We ran r²SCAN on an O atom (bonded to 1 Ga and 2 Zn; 3.53 Å from the defect) at an O vacancy (charge 0; the missing O was bonded to 2 Ga and 2 Zn; nearest metals Ga at 1.2 Å, Ga at 1.6 Å, Zn at 2.4 Å, Zn at 2.4 Å and Zn at 3.4 Å) in amorphous gallium-zinc oxide (1:1 Ga:Zn) (remark: not checked against measurements; a learned potential made the glass; with the core hole its sign may differ) and found that its initial-state ΔBE(O 1s) vs. the O mean in the defect-free film is -0.01 eV and its O 1s BE shift (initial state only, same atom, defective minus pristine) is 0.00 eV.
When a surface Ta atom (bonded to H and 10 Ta; level with the adsorbate-free surface's top heavy atom; one of 4 alike) beside the adsorbed product of the step SiH3* → SiH2* + H* (earlier: SiH4 dissociates at its bond to H) on Ta(110) (clean surface) (adsorption density 0.81 nm⁻²) is calculated with r²SCAN ΔSCF on r²SCAN+rVV10 geometries (remark: its lab check passed, but had no case like this; the product may have lower forms), the Ta 4f7/2 BE (vs. EF, one-point calibration to experiment) is 21.91 eV, the Ta 4f7/2 chemical shift referenced to the substrate's own Ta 4f7/2 line is 0.34 eV, the initial-state Ta 4f7/2 chemical shift referenced to the substrate signal is 0.45 eV and the Ta 4f7/2 final-state shift vs. the substrate line is -0.11 eV.
When an In atom (neighbours O at 2.06, 2.07, 2.12, 2.28 and 2.51 Å; nearest metal Ga at 2.90 Å; 4.53 Å from the defect) at an O vacancy with one H 2.9 Å away (charge 0; as H on metal; the missing O was bonded to 3 In; the metals nearest to the vacant site are In at 2.1 Å, In at 2.5 Å, In at 2.6 Å, Ga at 2.7 Å and Ga at 3.1 Å) in amorphous In-Ga-Zn-O (In:Ga:Zn = 2:1:3) is calculated with r²SCAN (remark: a learned potential made the glass; the structure isn't a minimum in HSE06; it may ionize in a larger cell; this form is never the stable one in HSE06), the s-like net spin within the atom's PAW radius is 0.003 electrons, the l = 1 projected spin population in the atom's PAW augmentation sphere is 0.000 electrons and the d-orbital spin population in the atom's PAW sphere is 0.000 electrons.
When Hf₀.₅Zr₀.₅O₂ in the tetragonal P42/nmc structure with Tm replacing 12.5% of the cations, charge-balanced by vacancies on 3.12% of the O sites (fully relaxed, single Hf₁₄Zr₁₄Tm₄O₆₂ SQS) is calculated with HSE (remark: not checked against measurements; the tetragonal cell is distorted, and is tetragonal only on average), the smallest pseudocubic lattice constant is 5.107 Å, the intermediate pseudo-cubic cell parameter is 5.111 Å and the length of the longest pseudocubic cell edge is 5.142 Å.
When Pd on Si's site in zinc-blende SiGe (space group F-43m) (an ordered alloy, charge -1, spin 1/2, about C1 symmetry, nucleus: Ge with 3 Si at 2.36 to 2.40 Å and 1 Pd at 2.39 Å, 2.39 Å from the atom with the most spin) is calculated with PBEsol on HSE06 geometries (remark: not the lowest state that a search found; the ground state is unsure; sensitive to the k-mesh), the Voronoi spin population of the atom is 0.059 electrons.
When the reaction Hf-O + H2 → Hf-H + H-O of one molecule with one Hf-O bond in Hf₂Si₂O₅N₂ glass (at one 2.11 Å bond picked for a low product, with the attacked Hf bonded to 4 O and 2 N, and the leaving O to 3 Hf at angles of 91° and 122° to the bond) is calculated with r²SCAN on r²SCAN+rVV10 geometries (remark: barely checked against measurements; a learned potential made the glass; probably about 0.2 eV too low, to judge by coupled cluster on molecules; the search is unsure in glasses with a metal), the ΔE‡ (relative to the separated gas molecule and glass) is 1.45 eV and the activation energy relative to the molecule's lowest-energy state next to the bond is 0.50 eV.
When the reaction OH* + AcOH → OAc* + H2O (surface group's replacement) on amorphous InGaZnO4 with 6.9 OH per nm² (1.16 nm² cell) is calculated with HSE06-D3(BJ)//r²SCAN+rVV10 (remark: not checked against measurements; one patch of a glass that a learned potential made), the activation energy from the adsorbed state is 0.03 eV, the transition state energy ETS referenced to the non-interacting reactants is -1.20 eV, the back-reaction barrier from the surface-bound products is -0.02 eV and the maximum rise in energy from any state to a later one on the full reaction and desorption profile is 0.69 eV.
When the aqueous cleavage of the Si-O bond of SiF-O at a bridgehead of the cage Si(OSiH2O)3SiH (a cluster model of SiO2) by HF (explicit solvation by 3 further H2O, 1 mol dm⁻³ etchant, by an associative mechanism) is calculated with ωB97M-V/C-PCM//B3LYP-D4 (remark: this method missed its lab check; the change with temperature is unreliable), the per-bond log10 TST rate (rate in s⁻¹) for 1 M etchant at T = 80 °C is 1.9.
When the aqueous cleavage of the Zr-O bond of Zr(OSiH3)2(OH)-OSiH3 (a cluster model of a silicate of Zr) by HF with H3O⁺ (3 further explicit waters, etchant at 1 mol/L, its parts already together, an alternative to the lowest path found, a path on which the metal first binds the new group) is calculated with PBE0-D3(BJ)/SMD//B3LYP-D4 (remark: this method missed its lab check; the metal has fewer neighbors than in many solids, so may react far more easily than its film; the metal may hold too few waters; ωB97M-V's barriers on metals are below measured ones; forms with a further bridge, which can be much lower, were left out), the Gibbs energy of activation at 25 °C taken as the largest increase from the reactants or any preceding minimum is 36.3 kJ mol⁻¹.
We ran r²SCAN+rVV10 on WCl₆ on Si(100)(2×1) with a single OH and a single H on each dimer, the OH groups aligned on one side of the row (molecular adsorption, coverage 0.85 nm⁻²) (remark: the gap nearly closes, so it's sensitive to the cell and method; the surface is metastable, as it has a lower form; at best metastable, as a reacted form is lower in r2SCAN+rVV10) and found that its shortest O-H···Cl hydrogen bond length, from surface H to acceptor Cl is 2.31 Å and its largest change in d(W–Cl) from the free to the adsorbed molecule is 0.124 Å.
When O₂/β-Si₃N₄(101̄0) (clean surface) (molecular adsorption, coverage 0.76 nm⁻²) is calculated with r²SCAN+rVV10 (remark: a bond of the surface opens), the sum of the net atomic Bader charges over the adsorbate is -1.66 e, the vacuum energy level shift on adsorption is -0.05 eV and the size of the Hirshfeld-partitioned spin moment on the adsorbed species is 0.00 μ_B.
We ran HSE06-D3(BJ)//r²SCAN+rVV10 on the reaction As4(g) → As4* (adsorption of a growth species) on AlSb(110) surface without adsorbates (cell cross-section 1.61 nm² parallel to the surface) (remark: not checked against measurements) and found that its adsorption energy Ead (more negative means stronger binding) is -1.42 eV.
When gaseous SiBr(NMe2)2 (name: bromobis(dimethylamido)silicon) is calculated with binary-encounter-Bethe (BEB) theory on G0W0 levels//ωB97X-D3(BJ) (remark: not checked against measurements), the total ionization cross section at an incident electron energy of 8 eV is 0.0717 Å², the total ionization cross section at an incident electron energy of 10 eV is 0.631 Å², the total ionization cross section at an incident electron energy of 12 eV is 1.91 Å², the total ionization cross section at an incident electron energy of 15 eV is 4.64 Å², the total ionization cross section at an incident electron energy of 20 eV is 10.2 Å² and the total ionization cross section at an incident electron energy of 30 eV is 18.0 Å².
We ran r²SCAN+rVV10 on the band of the Si-O stretch of OH bonded to Si (mixed with the motion of the slab's own bonds; bend of OH bonded to Si; the higher in wavenumber of 2 such; 2 modes per cell) at the reacting site before the step O-MoCl4* + BEt3 → O-MoEtCl3* + BEt2Cl (earlier: MoCl5 binds at O-H and loses Cl as HCl) on α-cristobalite SiO2(101) with 4.9 single silanols per nm² (1.6 nm² cell) (remark: not checked against measurements) and found that its IR intensity per cell with the field normal to the surface is 280 km/mol.
When the reaction Ru(dmbd)(CO)3(g) + 17/3 O3(g) → Ru(s) + 6 CO2(g) + 3 CO(g) + 5 H2O(g) (dmbd: 2,3-dimethylbutadiene) is calculated with ωB97M(2) with measured sublimation enthalpies (remark: the same calculation in ωB97M-V missed its lab check), the 298 K reaction enthalpy is -44.98 eV.
When a Si–Ti defect pair (Si_C–Ti_Si) in 4H-SiC (space group P6₃mc, hexagonal) (4H polytype, charge +1, spin 1/2, on the quasi-cubic site of C and the quasi-cubic site of Si, about C3v symmetry, nucleus: Ti with 4 C at 1.97 to 2.16 Å and 4 Si at 2.49 to 2.57 Å, part of the defect, 2.49 Å from the atom with the most spin) is calculated with DD-PBE0 on HSE06 geometries, the Voronoi spin population of the atom is 0.196 electrons.
We ran r²SCAN on a Zn atom (bonded to 4 O at 1.89 to 2.06 Å) in amorphous indium-zinc oxide (2:1 In:Zn) (pristine, quenched model 4) (remark: such values missed their lab check; a learned potential made the glass) and found that its ⁶⁷Zn NMR quadrupolar coupling parameter C_Q is 24.5 MHz and its electric field gradient asymmetry parameter is 0.41.
When an O atom (neighbours Ga at 1.80 Å (which has 5 O), In at 2.03 Å (6 O), In at 2.11 Å (6 O); 3.92 Å from the defect) at an O vacancy (charge 0; the missing O was bonded to 1 In, 1 Ga and 2 Zn; nearest metals Ga at 1.3 Å, Zn at 1.8 Å, Zn at 1.9 Å, In at 2.4 Å and In at 3.3 Å) in amorphous In-Ga-Zn oxide (In:Ga:Zn = 2:3:1) is calculated with LAK ΔSCF on r²SCAN geometries (remark: not checked against measurements; a learned potential made the glass), the oxygen 1s core-level binding energy minus its mean value in the film without defects is -1.08 eV.
We ran G0W0@ωB97X-D3(BJ)//ωB97X-D3(BJ) on gaseous OsMe3 (name: trimethylosmium) (remark: not checked against measurements) and found that its EB of occupied level 7 (numbered from the HOMO, degenerate levels grouped) is 13.8 eV, its EB of occupied level 8 (numbered from the HOMO, degenerate levels grouped) is 14.1 eV and its EB of occupied level 9 (numbered from the HOMO, degenerate levels grouped) is 21.7 eV.
When an Al atom (in C4H10AlO; bonded to O and C, and to 2 O of the surface) of the adsorbed product of the step O-AlEt2* + H2O2 → O-AlEt(OEt)* + H2O (earlier: AlEt3 monomer binds at O-H and loses Et as C2H6) on hydroxylated α-Al₂O₃ (0001) facet with bridge-bonded OH at a surface concentration of 15.3/nm² (adsorption density 0.73 nm⁻²) is calculated with r²SCAN ΔSCF on r²SCAN+rVV10 geometries (remark: not checked against measurements; the product may have lower forms), the binding-energy shift of the Al 2p3/2 photoelectron peak relative to the Al site with 3 Al–C bonds in the gas-phase AlEt3 precursor is -1.51 eV, the initial-state part of the Al 2p3/2 shift (relative to Al bonded to 3 C in gaseous AlEt3) is -0.78 eV and the final-state (screening) part of the Al 2p3/2 shift (relative to Al bonded to 3 C in gaseous AlEt3) is -0.73 eV.
We ran r²SCAN+rVV10 on ZnEt2 adsorbed on Pt(111), with a quarter layer of O in fcc hollows (2×2) (coverage 0.94 per nm², intact) (remark: at best metastable, as a reacted form is lower in r2SCAN+rVV10) and found that its substrate deformation energy E_def,sub is 0.09 eV, its E(adsorbate in adsorbed geometry) − E(relaxed free adsorbate) is 0.39 eV, its interaction energy (E_int) of the distorted fragments, adsorbate and surface is -1.65 eV and its ΔEc,nl on adsorption (nonlocal dispersion term) is -0.63 eV.
We ran r²SCAN+rVV10 on the reaction Ge-H* + Si2Cl6 → Ge-Si(SiCl3)Cl2* + HCl (ligand exchange on a hydrogen-ended surface; SiCl3 = trichlorosilyl) on H-capped Ge(111) surface, one H per top-layer Ge atom (cell cross-section 1.25 nm² parallel to the surface) (remark: not checked against measurements) and found that its E_ads of the unreacted molecule (negative = bound) is -0.33 eV, its reaction energy with both reactants and products at infinite separation is 0.38 eV, its reaction energy from separated reactants to adsorbed products, before desorption is 0.19 eV and its desorption energy E_des (gaseous product) is 0.19 eV.
We ran r²SCAN on an O atom (bonded to 1 In and 3 Zn; to 2 In and 2 Zn without the defect; 2.03 Å from the defect) at an O vacancy with one H 3.5 Å away (charge -1; as H on metal; the missing O was bonded to 1 In and 3 Zn; the metals nearest to the vacant site are Zn at 1.5 Å, Zn at 2.0 Å, Zn at 2.1 Å, In at 2.1 Å and In at 3.5 Å) in amorphous In-Zn oxide (In:Zn = 1:3) (remark: not checked against measurements; a learned potential made the glass; it may ionize in a larger cell; metals trap two of the electrons, and in HSE06 such forms are almost never as stable as charge +1; without the cell's charged background, about 0.2 eV higher per unit of positive charge; with the core hole its sign may differ) and found that its initial-state ΔBE(O 1s) vs. the O mean in the defect-free film is 0.05 eV and its O 1s BE shift (initial state only, same atom, defective minus pristine) is 0.12 eV.
When a Br interstitial in Mo₃Si (space group Pm3̄n, cubic) (lowest-energy site, Br coordinated by 1 Si and 3 Mo, host Si pushed off lattice sites, Br from HBr with H₂ released) is calculated with RPBE on rescaled r²SCAN geometries (remark: not checked against measurements; the small cell strains the interstitial, raising its energy), the E_sol (no ZPE) is 10.25 eV and the solution energy with zero-point vibrational energy (ZPVE) evaluated at the r2SCAN level is 10.27 eV.